Calculated properties

Formula; Symmetry; System; Functional; Remark; Result
Sn7Ge4Si3; Cm; Al substituting for Ge (next to 3 Ge and 1 Sn), 1 in 12; vdW-DF3-opt2; -; D(E) averaged from about 0.4 eV below to about 0.4 eV above E_F 0.131 states/eV per atom
Al8Cu4La; Immm; neutral aluminum self-interstitial, 26-atom cell, chemical potentials of the pure elements; HSE06; doubtful: it includes the strain energy of another functional's geometry; energy of formation 3.11 eV